First-principles data

monoclinic Ba-Sr-Ag compound BaSr<sub>3</sub>Ag<sub>4</sub> in Pm, #6; DFT-r2SCAN; crystallographic density D<sub>x</sub>: 5.28 g cm⁻³; E<sub>compound</sub> − E<sub>competing</sub> phases: 4 meV/atom; DOS(E<sub>F</sub>): 0.56 per eV per atom
tetragonal HgAg<sub>2</sub>SiSe<sub>4</sub> in I-4, #82; DFT-r2SCAN; crystallographic density D<sub>x</sub>: 6.09 g cm⁻³; E<sub>compound</sub> − E<sub>competing</sub> phases: 6 meV/atom; E<sub>coh</sub>: 2.95 eV/atom
monoclinic Pb<sub>3</sub>GeO<sub>5</sub> in P2<sub>1</sub>, #4; r2SCAN+rVV10; crystallographic density D<sub>x</sub>: 8.59 g cm⁻³; E<sub>compound</sub> − E<sub>competing</sub> phases: -7 meV/atom; E<sub>coh</sub>: 4.55 eV/atom
orthorhombic bismuth tungsten oxide in Aea2, #41; r2SCAN+rVV10; crystallographic density D<sub>x</sub>: 9.46 g cm⁻³; E<sub>compound</sub> − E<sub>competing</sub> phases: -49 meV/atom; E<sub>coh</sub>: 5.30 eV/atom [observed: Bi2WO6 (Pca21): density = 9.5 g/cm³]
rhombohedral Y<sub>3</sub>InO<sub>6</sub> (yttrium indium oxide) in R-3, #148; DFT-r2SCAN; crystallographic density D<sub>x</sub>: 5.47 g cm⁻³; E<sub>compound</sub> − E<sub>competing</sub> phases: 9 meV/atom; E<sub>coh</sub>: 6.52 eV/atom
orthorhombic NbMoO<sub>4</sub> (niobium molybdenum oxide) in Cmmm, #65; r2SCAN+U+rVV10; crystallographic density D<sub>x</sub>: 5.89 g cm⁻³; E<sub>compound</sub> − E<sub>competing</sub> phases: 14 meV/atom
tetragonal gadolinium oxytelluride in I4/mmm, #139; DFT-r2SCAN; crystallographic density D<sub>x</sub>: 7.95 g cm⁻³; E<sub>compound</sub> − E<sub>competing</sub> phases: -146 meV/atom; E<sub>coh</sub>: 6.39 eV/atom
tetragonal Hg<sub>3</sub>BeTe<sub>4</sub> (mercury beryllium telluride) in I-42m, #121; r2SCAN+rVV10; crystallographic density D<sub>x</sub>: 7.50 g cm⁻³; E<sub>compound</sub> − E<sub>competing</sub> phases: 14 meV/atom; E<sub>coh</sub>: 2.24 eV/atom
spinel MgLu<sub>2</sub>Se<sub>4</sub>; DFT-r2SCAN; crystallographic density D<sub>x</sub>: 6.10 g cm⁻³; E<sub>compound</sub> − E<sub>competing</sub> phases: -9 meV/atom; E<sub>coh</sub>: 4.85 eV/atom
trigonal Ni<sub>2</sub>Te (nickel telluride) in P-3m1, #164; DFT (LDA); crystallographic density D<sub>x</sub>: 8.41 g cm⁻³; E<sub>compound</sub> − E<sub>competing</sub> phases: 12 meV/atom; DOS(E<sub>F</sub>): 0.61 per eV per atom
monoclinic Zr-Mn-Ni compound Zr<sub>2</sub>Mn<sub>3</sub>Ni<sub>4</sub> in C2/m, #12; DFT-r2SCAN; crystallographic density D<sub>x</sub>: 7.73 g cm⁻³; E<sub>compound</sub> − E<sub>competing</sub> phases: 71 meV/atom; E<sub>coh</sub>: 4.68 eV/atom; DOS(E<sub>F</sub>): 0.70 per eV per atom
orthorhombic CdSiN<sub>2</sub> in Pna2<sub>1</sub>, #33; r2SCAN+rVV10; crystallographic density D<sub>x</sub>: 5.95 g cm⁻³; E<sub>compound</sub> − E<sub>competing</sub> phases: -3 meV/atom; E<sub>coh</sub>: 4.72 eV/atom